Calculated properties

Task: estimate the r²SCAN result for Au₁₄CrGe (space group Amm2).
Answer: mean Bader basin volume (Cr) 11.6 Å³, mean Bader basin volume (Au) 18.0 Å³ and mean Bader basin volume (Ge) 15.8 Å³

Q: What does r²SCAN give for AuCr₂S₄ (space group Fd3̄m)?
A: The mean Bader basin volume (Au) is 23.2 Å³, the mean Bader basin volume (Cr) is 9.7 Å³ and the mean Bader basin volume (S) is 21.5 Å³.

Task: estimate the r2SCAN+rVV10 result for copper metasilicate (CuSiO₃) (space group Pmma).
Answer: mean Bader basin volume (Cu) 10.3 Å³, mean Bader basin volume (Si) 2.8 Å³ and mean Bader basin volume (O) 14.3 Å³

Q: What does r2SCAN+rVV10 give for TmSb (space group Fm-3m)?
A: The mean Bader basin volume (Tm) is 16.8 Å³ and the mean Bader basin volume (Sb) is 39.5 Å³.

Q: What does r²SCAN give for Cu3HfSe4 (space group P-43m)?
A: The mean Bader basin volume (Cu) is 15.4 Å³, the mean Bader basin volume (Hf) is 13.6 Å³ and the mean Bader basin volume (Se) is 31.1 Å³.

Task: estimate the r²SCAN result for Ag₄F₁₂Sr (space group Im3̄m).
Answer: mean Bader basin volume (Ag) 13.8 Å³, mean Bader basin volume (Sr) 16.5 Å³ and mean Bader basin volume (F) 14.8 Å³

Task: estimate the r2SCAN+U result for Cl₄F₂K₂U (space group P1̄).
Answer: mean Bader basin volume (K) 22.1 Å³, mean Bader basin volume (U) 18.6 Å³, mean Bader basin volume (Cl) 33.5 Å³ and mean Bader basin volume (F) 17.5 Å³

Task: estimate the r2SCAN+rVV10 result for Pa2NiBi4 (space group P-4m2).
Answer: mean Bader basin volume (Pa) 23.4 Å³, mean Bader basin volume (Ni) 15.2 Å³ and mean Bader basin volume (Bi) 30.6 Å³

Q: What does r2SCAN+U give for CoO₄Rb₄ (space group P4₂/nmc)?
A: The mean Bader basin volume (Rb) is 25.1 Å³, the mean Bader basin volume (Co) is 8.5 Å³ and the mean Bader basin volume (O) is 18.2 Å³.

Q: What does r2SCAN+rVV10 give for IrLa₄PSe₂ (space group P2/m)?
A: The mean Bader basin volume (La) is 22.6 Å³, the mean Bader basin volume (Ir) is 33.5 Å³, the mean Bader basin volume (P) is 31.9 Å³ and the mean Bader basin volume (Se) is 34.0 Å³.

Task: estimate the r²SCAN result for BNbRu (space group Pmma).
Answer: mean Bader basin volume (Nb) 11.9 Å³, mean Bader basin volume (Ru) 15.5 Å³ and mean Bader basin volume (B) 9.1 Å³

Task: estimate the r²SCAN result for F₅GaNa₂ (space group Cmcm).
Answer: mean Bader basin volume (Na) 8.7 Å³, mean Bader basin volume (Ga) 6.5 Å³ and mean Bader basin volume (F) 16.5 Å³

Task: estimate the r2SCAN+rVV10 result for ClTe₄W (space group P1̄).
Answer: mean Bader basin volume (W) 15.7 Å³, mean Bader basin volume (Te) 32.8 Å³ and mean Bader basin volume (Cl) 29.7 Å³

Task: estimate the r2SCAN+U result for KBaFeO3 (space group Cmce).
Answer: mean Bader basin volume (K) 20.4 Å³, mean Bader basin volume (Ba) 24.9 Å³, mean Bader basin volume (Fe) 9.7 Å³ and mean Bader basin volume (O) 17.5 Å³

Q: What does r²SCAN give for Ca₂Sr (space group Immm)?
A: The mean Bader basin volume (Sr) is 35.0 Å³ and the mean Bader basin volume (Ca) is 53.3 Å³.

Task: estimate the r²SCAN result for CdCuF₅ (space group P1̄).
Answer: mean Bader basin volume (Cu) 7.0 Å³, mean Bader basin volume (Cd) 14.0 Å³ and mean Bader basin volume (F) 14.2 Å³